We ran GGA-PBEsol on a neutral Se interstitial in nickel indium tin selenide Ni3InSnSe2 [R-3m] (28-site supercell) and found that its DOS within ~0.4 eV of EF is 0.466 states/eV per atom.
When a Bi-for-Zr substitution (8-fold site) in Mn5Si3-type Zr5Si3 [P6_3/mcm] (site fraction 1/20) is calculated with GGA-PBEsol, the substitutional energy is 3.1 eV.
We ran SevenNet-0 (machine-learned potential) on the (1 1 0) facet of cesium potassium chromium bromide Cs2KCrBr6 [Fm-3m] (film 15.7 angstroms in thickness) and found that its surface energy per unit area is 0.1 J/m^2.
We ran HSE on the (0 1 0) facet of Pd-Cu-Ga compound Pd5CuGa6 [Cmmm] (film 19.5 angstroms in thickness) and found that its DOS within ~0.2 eV of EF is 0.268 states/eV per atom.
We ran HSE on ordered Ta2W0.5Mo0.5 [P4/mmm] and found that its DOS within ~0.2 eV of EF is 0.775 states/eV per atom.
When the (110) surface of Ti4AuZn [P4/mmm] (4.2 Å film) is calculated with GGA-PBEsol, the computed electronic band gap is 0.0 eV.
We ran OFR2 on a neutral N interstitial in Y8GaTe4S3 [R-3m] (32-site supercell) and found that its DOS within ~0.4 eV of EF is 0.380 states/eV per atom.
We ran HSE on a neutral Sb vacancy (site 2 of 2) in yttrium zirconium antimonide Y5ZrSb6 [C2/m] (36-atom cell, chemical potentials of the pure elements) (remark: doubtful: it includes the strain energy of another functional's geometry) and found that its E_f is 3.6 eV.
When the (101) surface of Pd4NiIn5 [P4/mmm] (12.6 Å film) is calculated with r2SCAN+rVV10, the DOS within ~0.2 eV of EF is 0.388 states/eV per atom.
When a neutral Cr interstitial in W2CrS4Se2 [P3m1] (36-atom cell) is calculated with r²SCAN (remark: doubtful: the cells may be in different spin or electronic states, so their differences needn't come from the stated change), the total magnetic moment per cell is 14 μ_B and the largest atomic spin magnetic moment is 3.874 μ_B.
We ran HSE on a neutral Ge vacancy in Sc6Ge2PS3 [C2/m] (36-site supercell) and found that its DOS within ~0.4 eV of EF is 0.242 states/eV per atom.
We ran r²SCAN on the Mg-Ir-Rh-Ga compound Mg3Ir2RhGa3 [P-62m] and found that its E_form is -0.5 eV per atom.
We ran HISS on a Sn-for-Al substitution in calcium manganese aluminum oxide Ca2MnAlO5 [Cm] (site fraction 1/4) and found that its total magnetic moment per cell is 17 μ_B and its largest atomic spin magnetic moment is 3.800 μ_B.
When Cs2NaLaBr2Cl4 [I4/mmm] is calculated with SevenNet-l3i5+D3(BJ) (machine-learned potential) (remark: doubtful: the cell and its end members may not have kept one structure), the Cs2NaLaCl6–Cs2NaLaBr6 mixing energy (I4/mmm endmembers as reference) is 2.212 meV/atom.
When Pt substituting for Mn in Sr3MnN3 [Cmcm] (1 in 4) is calculated with CAM-B3LYP, the total magnetic moment per cell is 1 μ_B and the largest atomic spin magnetic moment is 1.740 μ_B.
We ran GGA-PBEsol on the (11-20) facet of lead tin selenide PbSnSe2 [R-3m] (film 6.4 angstroms in thickness) (remark: doubtful) and found that its work function φ is 4.2 eV.